Relaxed structures from a DFT study of cyclo[CCHCHCHCHCH] adsorbed on Ru/Si-terminated CsCl-type RuSi(110) precovered with 14.4 Si per nm²

They can include metastable forms and reference structures, such as a clean host or a free molecule. Learned potentials proposed many of the starting structures, and made any amorphous part.

A slab (C6H5Ru32Si46), relaxed in rev-vdW-DF2 with the first 32 atoms held:
89
Lattice="10.1525 0 0 -3.3842 9.5719 0 0 0 27.5" pbc="T T F"
Ru 0.846 1.196 6
Si 3.384 1.196 6
Ru 5.922 1.196 6
Si 8.46 1.196 6
Si 0 3.59 6
Ru 2.538 3.59 6
Si 5.076 3.59 6
Ru 7.614 3.59 6
Ru -0.846 5.982 6
Si 1.692 5.982 6
Ru 4.23 5.982 6
Si 6.768 5.982 6
Si -1.692 8.375 6
Ru 0.846 8.375 6
Si 3.384 8.375 6
Ru 5.922 8.375 6
Si 0 0 8.072
Ru 2.538 0 8.072
Si 5.076 0 8.072
Ru 7.614 0 8.072
Ru -0.846 2.393 8.072
Si 1.692 2.393 8.072
Ru 4.23 2.393 8.072
Si 6.768 2.393 8.072
Si -1.692 4.786 8.072
Ru 0.846 4.786 8.072
Si 3.384 4.786 8.072
Ru 5.922 4.786 8.072
Ru -2.538 7.179 8.072
Si 0 7.179 8.072
Ru 2.538 7.179 8.072
Si 5.076 7.179 8.072
Si 3.421 1.231 10.134
Ru 5.926 1.177 10.133
Ru 2.538 3.59 10.14
Si 5.082 3.61 10.127
Ru 7.601 3.592 10.12
Ru 4.224 5.981 10.149
Si 6.793 6.018 10.123
Si -1.682 8.401 10.136
Ru 0.838 8.369 10.131
Ru 5.922 8.379 10.143
Si 8.439 1.147 10.158
Ru 0.853 1.191 10.158
Si -0.024 3.543 10.17
Si 1.673 5.929 10.184
Ru -0.854 5.976 10.158
Si 3.356 8.326 10.168
Si 6.73 2.409 12.119
Si -0.042 7.219 12.131
Si 0.023 0.03 12.239
Ru 2.634 0.136 12.22
Ru 9.128 2.254 12.197
Si 1.732 2.375 12.175
Ru 4.322 2.526 12.211
Ru 0.757 4.595 12.239
Si -1.672 4.747 12.174
Ru 5.994 4.927 12.196
Ru 2.374 7.03 12.233
Si 5.084 7.162 12.169
Ru -2.478 7.32 12.242
Ru 4.125 9.396 12.222
Si 1.706 9.543 12.184
Si 3.428 4.795 12.274
Si 3.926 0.953 14.295
Si 5.816 3.635 14.273
Si 7.296 5.669 14.251
Si 7.685 2.036 14.388
Si 1.154 3.185 14.434
Si 0.894 6.726 14.386
Si 4.433 7.944 14.443
Si -0.788 8.49 14.395
Si 6.282 0.145 14.456
Si -0.213 1.237 14.452
Si -0.517 4.843 14.463
Si 3.147 5.957 14.517
Si 6.967 8.151 14.525
Si 3.545 3.325 15.079
C 3.57 3.294 16.974
H 1.844 1.99 17.148
H 5.305 4.579 17.159
C 2.603 2.566 17.687
C 4.537 4.01 17.695
C 2.6 2.559 19.082
C 4.533 4.009 19.09
H 1.844 1.986 19.621
H 5.289 4.577 19.636
C 3.565 3.284 19.785
H 3.563 3.283 20.876

A slab (C6H5Ru32Si46), relaxed in rev-vdW-DF2 with the first 32 atoms held:
89
Lattice="10.1525 0 0 -3.3842 9.5719 0 0 0 27.5" pbc="T T F"
Ru 0.846 1.196 6
Si 3.384 1.196 6
Ru 5.922 1.196 6
Si 8.46 1.196 6
Si 0 3.59 6
Ru 2.538 3.59 6
Si 5.076 3.59 6
Ru 7.614 3.59 6
Ru -0.846 5.982 6
Si 1.692 5.982 6
Ru 4.23 5.982 6
Si 6.768 5.982 6
Si -1.692 8.375 6
Ru 0.846 8.375 6
Si 3.384 8.375 6
Ru 5.922 8.375 6
Si 0 0 8.072
Ru 2.538 0 8.072
Si 5.076 0 8.072
Ru 7.614 0 8.072
Ru -0.846 2.393 8.072
Si 1.692 2.393 8.072
Ru 4.23 2.393 8.072
Si 6.768 2.393 8.072
Si -1.692 4.786 8.072
Ru 0.846 4.786 8.072
Si 3.384 4.786 8.072
Ru 5.922 4.786 8.072
Ru -2.538 7.179 8.072
Si 0 7.179 8.072
Ru 2.538 7.179 8.072
Si 5.076 7.179 8.072
Ru 0.831 1.201 10.138
Si -0.021 3.544 10.148
Ru 2.551 3.584 10.121
Si 5.094 3.621 10.142
Ru 7.605 3.582 10.122
Si 6.8 6.022 10.132
Si -1.667 8.409 10.133
Ru 0.843 8.361 10.123
Ru 5.923 8.373 10.124
Si 8.429 1.149 10.169
Si 3.403 1.224 10.159
Ru 5.906 1.189 10.166
Si 1.661 5.936 10.174
Ru -0.856 5.973 10.15
Ru 4.224 5.984 10.155
Si 3.364 8.329 10.167
Si 0.03 0.037 12.204
Ru 2.642 0.152 12.176
Ru 9.158 2.262 12.212
Si 1.7 2.367 12.185
Si 6.725 2.441 12.156
Ru 4.286 2.572 12.246
Ru 0.782 4.596 12.189
Si -1.645 4.742 12.178
Si 3.405 4.832 12.221
Ru 6.03 4.927 12.2
Ru 2.372 7.051 12.228
Si -0.055 7.226 12.186
Si 5.084 7.158 12.199
Ru -2.472 7.346 12.208
Ru 4.163 9.388 12.218
Si 1.727 9.507 12.185
Si 4.098 1.01 14.204
Si 7.521 5.867 14.264
Si 6.414 0.216 14.44
Si -0.131 1.363 14.436
Si 7.761 2.142 14.419
Si -0.328 5.088 14.404
Si -2.856 8.423 14.446
Si 1.213 3.321 14.47
Si 3.729 3.579 14.504
Si 6.135 3.954 14.485
Si 3.231 6.173 14.45
Si 0.993 7.042 14.472
Si 4.684 8.101 14.506
Si -0.537 8.81 15.172
C -0.501 9.021 17.051
H 1.651 8.798 17.219
H -2.645 9.284 17.247
C 0.715 8.985 17.756
C -1.684 9.256 17.77
C 0.746 9.183 19.135
C -1.654 9.46 19.151
H 0.801 0.074 19.693
H 1.699 9.149 19.668
C -0.439 9.425 19.834
H 2.971 0.011 20.914

A slab (C6H5Ru32Si46), relaxed in rev-vdW-DF2 with the first 32 atoms held:
89
Lattice="10.1525 0 0 -3.3842 9.5719 0 0 0 27.5" pbc="T T F"
Ru 0.846 1.196 6
Si 3.384 1.196 6
Ru 5.922 1.196 6
Si 8.46 1.196 6
Si 0 3.59 6
Ru 2.538 3.59 6
Si 5.076 3.59 6
Ru 7.614 3.59 6
Ru -0.846 5.982 6
Si 1.692 5.982 6
Ru 4.23 5.982 6
Si 6.768 5.982 6
Si -1.692 8.375 6
Ru 0.846 8.375 6
Si 3.384 8.375 6
Ru 5.922 8.375 6
Si 0 0 8.072
Ru 2.538 0 8.072
Si 5.076 0 8.072
Ru 7.614 0 8.072
Ru -0.846 2.393 8.072
Si 1.692 2.393 8.072
Ru 4.23 2.393 8.072
Si 6.768 2.393 8.072
Si -1.692 4.786 8.072
Ru 0.846 4.786 8.072
Si 3.384 4.786 8.072
Ru 5.922 4.786 8.072
Ru -2.538 7.179 8.072
Si 0 7.179 8.072
Ru 2.538 7.179 8.072
Si 5.076 7.179 8.072
Si 3.407 1.243 10.111
Ru 2.542 3.597 10.138
Si 5.103 3.635 10.147
Ru 7.607 3.6 10.123
Si 1.666 5.937 10.14
Si -1.682 8.397 10.13
Ru 0.834 8.38 10.122
Si 8.427 1.144 10.162
Ru 0.868 1.195 10.152
Ru 5.909 1.213 10.163
Si -0.03 3.534 10.168
Ru -0.861 5.984 10.168
Ru 4.249 5.989 10.155
Si 6.802 6.013 10.163
Si 3.374 8.332 10.154
Ru 5.944 8.377 10.166
Si 3.34 4.817 12.138
Si 0.002 7.161 12.11
Si 1.741 9.515 12.101
Ru 2.682 0.197 12.22
Ru 9.126 2.243 12.182
Si 1.686 2.373 12.204
Si 6.7 2.488 12.162
Ru 0.748 4.584 12.239
Si -1.666 4.721 12.198
Ru 2.382 7.028 12.203
Si 5.099 7.156 12.19
Ru 4.133 9.377 12.24
Si 0.041 0.055 12.255
Ru 4.279 2.591 12.281
Ru 6.059 4.937 12.257
Ru -2.393 7.413 12.333
Si 3.965 0.995 14.163
Si -0.812 8.414 14.223
Si 7.696 2.027 14.38
Si 4.013 3.933 14.389
Si 7.524 5.867 14.384
Si 3.3 6.22 14.382
Si 1.026 6.867 14.423
Si 6.261 0.192 14.465
Si -0.242 1.252 14.469
Si 1.083 3.153 14.523
Si -0.354 4.986 14.484
Si 4.578 8.152 14.474
Si 6.311 3.957 14.682
Si 7.018 8.24 14.664
C 2.751 3.136 15.582
C 3.372 1.741 15.852
H 4.364 1.949 16.332
H -0.805 9.426 16.817
C 2.582 0.946 16.852
C 2.393 3.8 16.865
H 2.339 4.894 16.9
C 1.97 1.608 17.858
C 2.023 3.056 17.938
H 1.442 1.054 18.639
H 1.708 3.549 18.86

A slab (C6H5Ru32Si46), relaxed in rev-vdW-DF2 with the first 32 atoms held:
89
Lattice="10.1525 0 0 -3.3842 9.5719 0 0 0 27.5" pbc="T T F"
Ru 0.846 1.196 6
Si 3.384 1.196 6
Ru 5.922 1.196 6
Si 8.46 1.196 6
Si 0 3.59 6
Ru 2.538 3.59 6
Si 5.076 3.59 6
Ru 7.614 3.59 6
Ru -0.846 5.982 6
Si 1.692 5.982 6
Ru 4.23 5.982 6
Si 6.768 5.982 6
Si -1.692 8.375 6
Ru 0.846 8.375 6
Si 3.384 8.375 6
Ru 5.922 8.375 6
Si 0 0 8.072
Ru 2.538 0 8.072
Si 5.076 0 8.072
Ru 7.614 0 8.072
Ru -0.846 2.393 8.072
Si 1.692 2.393 8.072
Ru 4.23 2.393 8.072
Si 6.768 2.393 8.072
Si -1.692 4.786 8.072
Ru 0.846 4.786 8.072
Si 3.384 4.786 8.072
Ru 5.922 4.786 8.072
Ru -2.538 7.179 8.072
Si 0 7.179 8.072
Ru 2.538 7.179 8.072
Si 5.076 7.179 8.072
Si 3.417 1.236 10.134
Ru 2.539 3.587 10.124
Si 5.103 3.624 10.132
Ru 7.611 3.575 10.121
Ru 4.215 5.988 10.137
Si 3.363 8.331 10.148
Si -1.673 8.407 10.142
Ru 0.837 8.368 10.123
Ru 5.936 8.37 10.121
Ru 0.843 1.198 10.153
Ru 5.913 1.186 10.151
Si 8.429 1.151 10.171
Si -0.018 3.544 10.167
Si 1.661 5.935 10.17
Ru -0.863 5.976 10.168
Si 6.788 6.01 10.158
Si 0.02 0.049 12.212
Ru 2.647 0.142 12.202
Ru 9.145 2.265 12.221
Si 1.701 2.373 12.201
Si 6.716 2.439 12.188
Ru 4.299 2.563 12.208
Ru 0.781 4.604 12.219
Si -1.655 4.715 12.185
Si 3.416 4.824 12.203
Ru 6.028 4.941 12.173
Ru 2.392 7.049 12.213
Si -0.045 7.228 12.158
Si 5.081 7.153 12.188
Ru 4.168 9.384 12.189
Si 1.741 9.527 12.178
Ru -2.485 7.363 12.251
Si 7.497 5.806 14.189
Si 4.145 1.087 14.262
Si 6.448 0.317 14.401
Si -0.159 1.401 14.445
Si 3.928 3.644 14.447
Si -0.351 4.993 14.445
Si 3.259 6.155 14.442
Si 0.994 6.922 14.418
Si 7.758 2.28 14.475
Si 1.311 3.315 14.51
Si 4.601 8.117 14.475
Si 7.117 8.406 14.496
Si -0.621 8.748 14.491
Si 6.24 4.073 15.177
C 6.266 4.233 17.06
H 7.606 5.934 17.149
H 4.914 2.557 17.335
C 7.033 5.203 17.727
C 5.528 3.317 17.831
C 7.066 5.253 19.12
C 5.566 3.362 19.224
H 7.663 6.017 19.622
H 4.989 2.641 19.807
C 6.336 4.33 19.871
H 6.362 4.37 20.961

A slab (C6H5Ru32Si46), relaxed in rev-vdW-DF2 with the first 32 atoms held:
89
Lattice="10.1525 0 0 -3.3842 9.5719 0 0 0 27.5" pbc="T T F"
Ru 0.846 1.196 6
Si 3.384 1.196 6
Ru 5.922 1.196 6
Si 8.46 1.196 6
Si 0 3.59 6
Ru 2.538 3.59 6
Si 5.076 3.59 6
Ru 7.614 3.59 6
Ru -0.846 5.982 6
Si 1.692 5.982 6
Ru 4.23 5.982 6
Si 6.768 5.982 6
Si -1.692 8.375 6
Ru 0.846 8.375 6
Si 3.384 8.375 6
Ru 5.922 8.375 6
Si 0 0 8.072
Ru 2.538 0 8.072
Si 5.076 0 8.072
Ru 7.614 0 8.072
Ru -0.846 2.393 8.072
Si 1.692 2.393 8.072
Ru 4.23 2.393 8.072
Si 6.768 2.393 8.072
Si -1.692 4.786 8.072
Ru 0.846 4.786 8.072
Si 3.384 4.786 8.072
Ru 5.922 4.786 8.072
Ru -2.538 7.179 8.072
Si 0 7.179 8.072
Ru 2.538 7.179 8.072
Si 5.076 7.179 8.072
Si 3.402 1.219 10.124
Si 5.081 3.609 10.131
Ru 7.603 3.584 10.123
Si 1.668 5.935 10.137
Ru 4.267 5.975 10.127
Si 6.795 6.011 10.117
Ru 0.822 8.382 10.12
Ru 0.85 1.199 10.161
Ru 5.897 1.2 10.161
Si 8.443 1.155 10.175
Si -0.026 3.544 10.172
Ru 2.546 3.593 10.155
Ru -0.864 5.984 10.153
Si 3.372 8.341 10.15
Si -1.668 8.393 10.154
Ru 5.944 8.38 10.159
Si 6.722 2.425 12.104
Ru 2.428 7.065 12.108
Ru 2.614 0.15 12.22
Ru 9.138 2.278 12.227
Si 1.71 2.379 12.184
Ru 0.743 4.648 12.215
Si -1.68 4.749 12.167
Si 3.409 4.834 12.225
Ru 6.008 4.933 12.205
Si 0.044 7.101 12.196
Si 5.107 7.17 12.177
Ru 4.139 9.424 12.214
Si 1.687 9.488 12.183
Si 0.013 0.024 12.26
Ru 4.287 2.554 12.3
Ru -2.431 7.327 12.297
Si 3.887 0.923 14.277
Si 5.864 3.612 14.325
Si 7.301 5.624 14.283
Si -0.904 8.362 14.269
Si 6.211 0.038 14.436
Si 7.627 1.907 14.353
Si 0.967 3.113 14.413
Si -0.488 4.936 14.427
Si 2.767 6.034 14.379
Si 4.328 7.809 14.421
Si -0.296 1.134 14.502
Si 3.456 3.457 14.542
Si 6.882 8.053 14.578
Si 0.653 6.811 15.257
C 0.687 7.063 17.124
H -0.747 8.691 17.183
H 2.154 5.493 17.429
C -0.089 8.041 17.769
C 1.53 6.255 17.907
C -0.033 8.199 19.153
C 1.585 6.411 19.292
H -0.642 8.965 19.636
H 2.243 5.773 19.885
C 0.803 7.384 19.917
H 0.849 7.51 21
